DFT results

Mn5ZrO8 (C2221) / hybrid DFT (HSE06) / theoretical E_g: 1.53 eV
TaSiN3 (C2/c) / DFT (r2SCAN) / theoretical E_g: 1.38 eV
LaYTiO5 (Pnma) / r2SCAN+rVV10 / theoretical E_g: 3.88 eV
Pd3B (P6322) / DFT (r2SCAN) / theoretical E_g: 0.00 eV [experiment: Pd3B (Pnma): band gap 0 eV (metallic, no gap)]
Cu2Ta3NbO11 (C2/c) / hybrid DFT (HSE06) / theoretical E_g: 2.22 eV
Mg2SnF6 (P-31m) / hybrid DFT (HSE06) / theoretical E_g: 5.49 eV
NH4CrCl3 (Cc) / hybrid DFT (HSE06) / theoretical E_g: 3.33 eV
AlF3 (I4_132) / DD-r2SCANH / theoretical E_g: 15.82 eV [experiment: AlF3 (R-3c): band gap 11.0 eV (approximate value)]
CuCd3Os4O13F (Cm) / r2SCAN+U / theoretical E_g: 0.00 eV
BeTe4SeO10F4 (Pm) / HSE06+D3 / theoretical E_g: 5.00 eV
Cu2MnHfS4 (P2_1/c) / r2SCAN+rVV10 / theoretical E_g: 1.24 eV
Ge2WN4 (P6_3/mmc), spin polarization neglected / DFT (r2SCAN) / theoretical E_g: 1.19 eV